Within r2SCAN+rVV10, CsCrBr2Cl (Cc) is found to have a volume per atom of 29.2 Å^3/atom.